Calculated properties

1. an N dangling bond (backed by two Si) with added H near the interface of Si3N4 on the polar faces of GaN, 4.6 Å into the amorphous Si3N4 from interface 2, the N face, (000-1), of GaN against Si3N4: r2SCAN meta-GGA (remark: one site in one model; a lower structure may be missing; a form with H as a separate proton is probably lower; not checked against measurements) E_b (>0 bound) vs. interstitial H at 1.8 Å in a-Si₃N₄, E_F = E_VBM(GaN) -0.57 eV